Formula & Space group & Case & Method & Remark & Result \\
\hline
gaseous Re(OH)2 & - & name: dihydroxorhenium & G0W0@ωB97X-D3(BJ)//ωB97X-D3(BJ) & not checked against measurements; a ground state's spin is unsure & electron binding energy of occupied level 1, numbered downward from the highest with degenerate levels taken together 7.5 eV; electron binding energy of occupied level 2, numbered downward from the highest with degenerate levels taken together 8.6 eV; electron binding energy of occupied level 3, numbered downward from the highest with degenerate levels taken together 9.2 eV; electron binding energy of occupied level 4, numbered downward from the highest with degenerate levels taken together 10.0 eV; electron binding energy of occupied level 5, numbered downward from the highest with degenerate levels taken together 12.2 eV; electron binding energy of occupied level 6, numbered downward from the highest with degenerate levels taken together 12.5 eV \\
alpha-quartz SiO2 & P3221, no. 154 & S_O-Ga_Si associate, charge +2, spin 1/2, about C1 symmetry, nucleus: O with 1 Si at 1.62 Å and 1 Ga at 1.75 Å, 2.78 Å from the atom with the most spin & DD-PBE0 on HSE06 geometries & - & a_iso(¹⁷O) -20.1 MHz; anisotropic ¹⁷O hyperfine coupling constant b (A∥ = a + 2b) -5.54 MHz; ¹⁷O NQCC -6.03 MHz; Voronoi spin population of the atom 0.036 electrons \\